Calculated properties

Formula	Space group	System	Theory	Remark	Calculated bandgap [eV]	experiment
B27 TiSi	-	+3% (100) biaxial strain	PBE	-	0.00	unstrained TiSi (Pnma): band gap = 0 eV (metallic, no gap)
ordered Sc0.6Al0.4N	C2/m	-3% (100) biaxial strain	LDA	-	0.18	-
Bi3SbTe6	Pm	+3% biaxial strain in the (001) plane	PBEsol+D3(BJ)	doubtful: the gap is so narrow that the bands may be crossed or inverted	0.03	-
alpha-cristobalite SiO2	-	-1% (100) biaxial strain	HSE06@PBE	-	7.44	unstrained SiO2 (phase not stated): band gap = 9.0 eV (300 K)
InGa3O6	R3	+3% biaxial strain in the (0001) plane	HSE06@PBE	-	3.50	(In0.25Ga0.75)2O3 (alloy): band gap = 4.55 eV (film)
ordered Mg0.5Zn0.5O	P3m1	uniaxial ε_[0001] = +3%, ε⊥ = 0	HSE06@PBE	-	3.45	Mg0.5Zn0.5O (alloy): band gap = 4.5 eV (film, metastable solid solution)
KScAg4O4	I-4m2	at 5 GPa	r2SCAN	-	1.41	-
mawbyite (H2PbFe2As2O10)	-	AFM stacking of FM (110) layers	r2SCAN	-	1.40	-